First-principles data

r²SCAN gives LaMgPtZn2 (Imm2) a width of the hyperbolic frequency range of 0.00 eV and an average imaginary part of the interband relative permittivity (800–2500 nm) of 43.
r²SCAN gives Al₄AuBa₂Pd (Amm2, orthorhombic) a width of the hyperbolic frequency range of 0.00 eV and an average imaginary part of the interband relative permittivity (800–2500 nm) of 29.
r²SCAN gives CaSn₆Y (P4/mmm, tetragonal) a width of the hyperbolic frequency range of 0.00 eV and an average imaginary part of the interband relative permittivity (800–2500 nm) of 69.
r²SCAN predicts that C14 Laves phase Li2Ca (P63/mmc) has a width of the hyperbolic frequency range of 0.00 eV and an average imaginary part of the interband relative permittivity (800–2500 nm) of 7.7.
r²SCAN gives AlC₂SbSc₄ (P6̄m2, hexagonal) a width of the hyperbolic frequency range of 0.31 eV and an average imaginary part of the interband relative permittivity (800–2500 nm) of 23.
r²SCAN gives NaTl₂ (I4/mmm, tetragonal) a width of the hyperbolic frequency range of 0.00 eV and an average imaginary part of the interband relative permittivity (800–2500 nm) of 27.
r²SCAN gives Ca₃Ir₂Zn₃ (Cmcm, orthorhombic) a width of the hyperbolic frequency range of 0.00 eV and an average imaginary part of the interband relative permittivity (800–2500 nm) of 33.
r²SCAN gives Ca₂GaSn (Amm2, orthorhombic) a width of the hyperbolic frequency range of 0.44 eV and an average imaginary part of the interband relative permittivity (800–2500 nm) of 8.8.
r²SCAN predicts that OSb₃Zr₅ (P6₃/mcm, hexagonal) has a width of the hyperbolic frequency range of 0.00 eV and an average imaginary part of the interband relative permittivity (800–2500 nm) of 40.
r²SCAN gives As₃GaNi₁₂ (P4/mmm, tetragonal) a width of the hyperbolic frequency range of 0.00 eV and an average imaginary part of the interband relative permittivity (800–2500 nm) of 48.
r²SCAN gives CaCu₂Zn₄ (I4/mmm, tetragonal) a width of the hyperbolic frequency range of 0.00 eV and an average imaginary part of the interband relative permittivity (800–2500 nm) of 48.
r²SCAN predicts that CrIrNi₂ (I4̄m2, tetragonal) has a width of the hyperbolic frequency range of 0.00 eV and an average imaginary part of the interband relative permittivity (800–2500 nm) of 75.